formula; space group; case; functional; remark; result
α-Ga2O3 (R-3c) with Hf/(Hf+Ga) = 3.12% (1.3×10²¹ cm⁻³); -; periodic array of neutral dopants, at the undoped r2SCAN lattice, no spin-orbit coupling; r²SCAN; the same calculation in HSE06 missed its lab check; "optical effective mass along c (undoped host with as many electrons in rigid bands) 0.454 m_e; optical effective mass perpendicular to c (undoped host with as many electrons in rigid bands) 0.431 m_e"
P21/c monoclinic phase of HfO2 with La dopants on 6.25% of cation sites and V co-dopants on 6.25%; -; stress-free, one quasi-random Hf28La2V2O64 cell; r²SCAN+rVV10; not checked against measurements; mean optical permittivity 4.78
amorphous In-Zn oxide (In:Zn = 1:3); -; "O atom (bonded to 1 In and 3 Zn; to 2 In and 2 Zn without the defect; 3.86 Å from the defect) at interstitial H (charge -1; as a hydroxyl; nearest metals Zn at 2.4 Å, Zn at 2.9 Å, In at 2.9 Å, Zn at 2.9 Å and In at 3.0 Å)"; r²SCAN; "such values missed their lab check; a learned potential made the glass; it may ionize in a larger cell; metals trap two of the electrons, and in HSE06 such forms are almost never as stable as charge +1; includes a lasting rearrangement of the glass; the sign means little, as η is near 1"; "quadrupole coupling C_Q of ¹⁷O 2.91 MHz; field-gradient asymmetry η 0.98"
S adatom on a freestanding InSe monolayer; -; -; dielectric-dependent range-separated hybrid r²SCAN; a charge is only barely stable; "most stable charge with Fermi level in mid gap 0.00 e; highest stable charge 1 e; lowest stable charge 0.00 e"
gallium mononitride; -; Mn_Ga-In_Ga complex, charge 0, spin 2, about Cs symmetry; PBEsol on HSE06 geometries; -; "net spin on all the Ga atoms 0.15 electrons; net spin on all the In atoms 0.01 electrons; net spin on all the Mn atoms 3.53 electrons; net spin on all the N atoms 0.31 electrons"
wurtzite AlN; P63mc; Zr on Al's site, charge 0, spin 1/2, about Cs symmetry, nucleus: Zr with 5 N at 2.06 to 2.74 Å, part of the defect and with the most spin; HSE06; "hardly checked against measurements for such a metal; the orbital term is left out, and may be large; the isotropic part lacks core polarization"; axial ⁹¹Zr hyperfine coupling b (A∥ = a + 2b) 18.7 MHz
non-crystalline In–Ga–Zn oxide with [In]:[Ga]:[Zn] = 2:3:1; -; "O atom (of a hydroxyl; neighbours Zn at 2.08 Å (which has 5 O), In at 2.23 Å (6 O), In at 2.28 Å (7 O); H at 0.973 Å; 0.97 Å from the defect) at interstitial H (charge +1; as a hydroxyl; nearest metals Zn at 2.5 Å, In at 2.7 Å, Zn at 2.7 Å, In at 2.8 Å and Ga at 3.1 Å)"; r²SCAN; "such values missed their lab check; a learned potential made the glass; includes a lasting rearrangement of the glass"; "quadrupole coupling C_Q of ¹⁷O -4.93 MHz; field-gradient asymmetry η 0.20"
the reaction HCOOH* → COOH* + H* on Mo(321) precovered with 2.7 CH2CHCH2 per nm²; -; 1.11 nm² cell; harmonic transition-state theory on optB88-vdW//rev-vdW-DF2; "the same calculation in rev-vdW-DF2 missed its lab check on clean surfaces' barriers; the barrier may be too high, as the path starts above the reactants' lowest state"; "log10 of the forward rate constant in s⁻¹ (200 °C) 7.1; log10 of the forward rate constant in s⁻¹ (300 °C) 8.2; log10 of the forward rate constant in s⁻¹ (400 °C) 9.0; log10 of the backward rate constant in s⁻¹ (300 °C, per site at unit coverages) 2.7"